DFT results

zinc silicate (space group I-42m)
functional: r2SCAN
total magnetic moment per atom: 0.00 μB per atom